| Formula | Symmetry | System | Functional | Mean density of states in a window of roughly ±0.4 eV centred on E_F [states/eV per atom] |
|---|---|---|---|---|
| BaRh2GaAs | I4mm | Sn on the Ga site, 1 in 5 | DFT-r2SCAN | 0.354 |
| SrMg2SnSi | I4mm | Ge substituting for Sn, 1 in 5 | DFT-r2SCAN | 0.292 |
| Ir2Cu3Al5 | C2/m | - | DFT (LDA) | 0.307 |
| Sn6Ge5Si | P3m1 | - | DFT-HSE06 | 0.101 |